| Compound | Space group | System | Theory | Remark | Substitutional energy [eV] |
|---|---|---|---|---|---|
| TaSi$_2$ | P3$_1$12 | rhenium substitutional on silicon (Re$_{Si}$), 1 in 18 | r2SCAN+SOC | doubtful: it includes the strain energy of another functional's geometry | 2.23 |
| Bi$_2$SSeI$_2$ | - | chlorine substitutional on iodine (Cl$_{I}$) (site 2 of 2) in a sheet, 1 in 12 | DFT-PBEsol | - | -0.43 |
| ZrNbGa | I4/mmm | Al substituting for Ga, 1 in 10 | DFT-HSE06 | - | 0.47 |
| Zr$_2$CuAl$_5$ | Pbam | hafnium substitutional on zirconium (Hf$_{Zr}$), 1 in 8 | DFT-r2SCAN | - | 0.34 |
| Nb$_2$Ru$_6$B | Fm$\bar{3}$m | titanium substitutional on niobium (Ti$_{Nb}$), 1 in 8 | DFT-HSE06 | - | -0.03 |
| Sr$_2$As | I4/mmm | bismuth substitutional on arsenic (Bi$_{As}$), 1 in 10 | PET-OMat-S (machine-learned potential) | - | 0.51 |
| rock-salt ScS | Fm$\bar{3}$m | copper substitutional on scandium (Cu$_{Sc}$), 1 in 16 | DFT-r2SCAN | doubtful | 2.67 |
| D88 Zr$_5$Si$_3$ | - | manganese substitutional on silicon (Mn$_{Si}$), 1 in 12 | r2SCAN+rVV10 | - | 2.85 |
| Cd$_7$S$_5$Se$_2$ | I$\bar{4}$m2 | antimony substitutional on selenium (Sb$_{Se}$), 1 in 4 | DFT (LDA) | doubtful: it includes the strain energy of another functional's geometry | 2.00 |
| InGaAl2N4 | Amm2 | O substituting for N (next to 2 Al and 2 Ga), 1 in 32 | DFT-r2SCAN | - | -0.99 |
| ScNi$_2$B | P3$_2$12 | copper substitutional on nickel (Cu$_{Ni}$), 1 in 18 | MACE-MPA-0+D3(BJ) (machine-learned potential) | - | 0.80 |
| Cd$_3$ZnSeTe$_3$ | Pmm2 | antimony substitutional on cadmium (Sb$_{Cd}$) (next to 1 Se and 3 Te), 1 in 12 | DFT-r2SCAN | - | 2.63 |
| SrAl$_4$O$_7$ | C2/c | gold substitutional on aluminum (Au$_{Al}$) (site 1 of 2), 1 in 8 | DFT-PBEsol | - | 8.82 |
| FeSi-type RuGe | - | iridium substitutional on ruthenium (Ir$_{Ru}$), 1 in 16 | DFT-PBEsol | - | 0.27 |
| NbCuIn$_2$ | P4/mmm | molybdenum substitutional on niobium (Mo$_{Nb}$), 1 in 8 | DFT-r2SCAN | - | 1.13 |
| AuGaTe$_2$ | P1 | iodine substitutional on tellurium (I$_{Te}$) (site 1 of 4), 1 in 12 | rev-vdW-DF2 | doubtful: it includes the strain energy of another functional's geometry | -0.05 |
| Hg$_3$ZnSTe$_3$ | R3m | indium substitutional on zinc (In$_{Zn}$), 1 in 4 | PBEsol+D3(BJ) | doubtful: it includes the strain energy of another functional's geometry | 0.48 |
| Zr$_2$TaMoC$_4$ | P1 | scandium substitutional on tantalum (Sc$_{Ta}$), 1 in 4 | MS0 | doubtful: it includes the strain energy of another functional's geometry | -0.59 |
| HfSHBr | - | tantalum substitutional on hafnium (Ta$_{Hf}$) in a sheet, 1 in 9 | DFT-HSE06 | doubtful: it includes the strain energy of another functional's geometry | 3.17 |
| Ti$_2$Pd$_2$InSb | Fdd2 | cadmium substitutional on indium (Cd$_{In}$), 1 in 4 | DFT-PBEsol | - | 1.09 |
| Ti$_4$C$_2$SbP | P$\bar{6}$m2 | germanium substitutional on antimony (Ge$_{Sb}$), 1 in 4 | vdW-DF3-opt1 | doubtful: it includes the strain energy of another functional's geometry | -0.64 |
| Nb$_2$B$_3$ | C2/c | gallium substitutional on boron (Ga$_{B}$) (site 1 of 3), 1 in 30 | r2SCAN+SOC | doubtful: it includes the strain energy of another functional's geometry | 3.30 |
| InGaSb2 | Pmn21 | Hg substituting for In (site 2 of 2), 1 in 8 | DFT (LDA) | doubtful: it includes the strain energy of another functional's geometry | 0.51 |
| In7P6As | Imm2 | Ge substituting for P (site 3 of 3), 1 in 12 | SevenNet-0+D3(BJ) (machine-learned potential) | - | 0.69 |
| Ba$_2$NiBiO$_6$ | Fm$\bar{3}$m | germanium substitutional on nickel (Ge$_{Ni}$), 1 in 4 | DFT-r2SCAN | doubtful | -2.84 |
| CoSn$_2$ | I4/mcm | titanium substitutional on cobalt (Ti$_{Co}$), 1 in 8 | DFT-PBEsol | - | -0.25 |
| Y2PtZn5 | P21/m | Ga substituting for Zn (9-fold site), 1 in 20 | DFT-HSE06 | - | -0.49 |
| La$_3$Ir$_8$In | R3m | tin substitutional on indium (Sn$_{In}$), 1 in 4 | DFT-r2SCAN | - | 0.18 |
| Mg$_2$PdBi | P4/mmm | silver substitutional on magnesium (Ag$_{Mg}$), 1 in 16 | r2SCAN+SOC | doubtful: it includes the strain energy of another functional's geometry | 0.67 |
| Sn$_2$GeS$_3$Se$_3$ | P3m1 | antimony substitutional on selenium (Sb$_{Se}$) (site 2 of 3), 1 in 12 | rVV10 | - | 0.87 |
| CuGa$_2$Te$_4$ | P$\bar{4}$2m | antimony substitutional on tellurium (Sb$_{Te}$), 1 in 16 | DFT-PBEsol | - | 0.66 |
| vacancy-ordered double perovskite Cl6PtRb2 | #225 | strontium on the rubidium site (Sr_Rb), 1 out of 8 | DFT-HSE06 | doubtful: it includes the strain energy of another functional's geometry | -1.12 |